Computed values

crystal  space group  functional  remark  heat of formation [eV atom⁻¹]
ReSSe  P-6m2  PBE+D3(BJ)  -  -0.25
wurtzite BeTe  -  DFT-LDA  doubtful: it includes the strain energy of another functional's geometry  -0.36